{"formula": "MgSnSiO5", "sg": "Amm2", "xc": "HSE06@PBE", "theoretical E_gap [eV]": 4.18}
{"formula": "MoSeTe", "sg": "P-3m1", "case": "under +1.2% of biaxial strain in the (0001) plane (on the ordered crystal's own axes)", "xc": "rev-vdW-DF2", "unit cell dimension a [Å]": 3.459, "lattice parameter c [Å]": 13.48}
{"formula": "InGaSe2", "sg": "P3m1, No. 156", "case": "isolated sheet, 1-layer", "xc": "r2SCAN+D3(BJ)", "me* [m₀]": 0.18}
{"formula": "BiSb3Te6", "sg": "Cm", "case": "Cl substituting for Te (site 4 of 6), 1 in 18", "xc": "PBE+D3(BJ)", "unit cell dimension a [Å]": 7.514, "lattice constant b [Å]": 4.350, "lattice parameter c [Å]": 19.70, "mean dopant-site bond length (CN = 3) [Å]": 2.974, "change in average atomic volume [%]": -0.412}
{"formula": "CdScInSe4", "sg": "P222, No. 16", "xc": "GGA-PBEsol", "V/N [Å³ per atom]": 28.3}
{"formula": "Cd3ZnTeS3", "sg": "R3m", "xc": "PET-MAD-S 1.6+D3(BJ) (machine-learned potential)", "polycrystalline shear wave velocity [km s⁻¹]": 1.889, "Debye temperature from elastic constants [K]": 214.9}
{"formula": "FeB-type hafnium monosilicide", "case": "neutral V_Si, 32-atom host supercell", "xc": "GGA-PBE", "DOS within ~0.4 eV of EF [states/eV per atom]": 0.414}
{"formula": "Hf2N2O (100) surface", "sg": "C2/m, No. 12", "case": "thickness t = 11.1 Å", "xc": "GGA-PBEsol", "average nearest-neighbor distance [Å]": 2.074, "distance between the top and bottom atomic planes of the slab [Å]": 9.735, "shortest interatomic distance d_min [Å]": 1.954}
{"formula": "Hf3ZrNb4N8", "sg": "P-6m2, No. 187", "case": "neutral Zr_Hf, vs. pure elements, 32 atoms/cell", "xc": "r2SCAN+SOC", "remark": "doubtful: it includes the strain energy of another functional's geometry", "formation energy E_f [eV]": -0.11}
{"formula": "GeSSe", "sg": "P3m1", "xc": "PBE+D3(BJ)", "V/N [Å³ per atom]": 20.6}
{"formula": "HfTaSe3Te", "sg": "Pm, No. 6", "xc": "r2SCAN+D3(BJ)", "unit cell dimension a [Å]": 6.336, "lattice constant b [Å]": 3.651, "lattice parameter c [Å]": 12.78}
{"formula": "TaRe", "sg": "Cmmm, No. 65", "xc": "r2SCAN+SOC", "DOS within ~0.2 eV of EF [states/eV per atom]": 0.430, "mean Fermi speed [10⁵ m/s]": 7.053}
{"formula": "PtCu2", "sg": "I4/mmm", "case": "neutral Pt vacancy, 27-atom cell, Pt-rich", "xc": "PET-OMat-S (machine-learned potential)", "formation energy E_f [eV]": 1.55}
{"formula": "Al2NP (11-20) surface", "sg": "P3m1, No. 156", "case": "thickness t = 7.0 Å", "xc": "GGA-PBE", "E_surf [J/m²]": 0.35}
{"formula": "Mg2AgCuAs2", "sg": "P-4m2", "case": "(001) surface, 6.6 Å film", "xc": "GGA-PBE", "E_vac − EF [eV]": 3.58}
{"formula": "Ca3PI3", "sg": "I4132", "case": "Se substituting for I, 1 in 12", "xc": "GGA-PBEsol", "net spin magnetic moment per cell [μ_B]": 0.969, "highest spin moment of any atom [μ_B]": 0.121}